Q: What does r2SCAN+rVV10 give for (O2)SnF5 in C2, no. 5?
A: The formation enthalpy is -1.7 eV per atom.

Q: What does r2SCAN give for BaCu8As4 in I4/m, no. 87?
A: The formation enthalpy is -0.3 eV per atom.

Q: What does r2SCAN give for SrB2C2 in I4/mcm, no. 140?
A: The formation enthalpy is -0.4 eV per atom.

Task: estimate the r2SCAN+rVV10 result for SiAs4Se8 in F-43m, no. 216.
Answer: formation enthalpy -0.2 eV per atom